Sn4Cu3IrCa2 (space group #115), 119Sn Mössbauer spectroscopy by r²SCAN → mean isomer shift δ with respect to CaSnO3 or SnO2 1.82 mm/s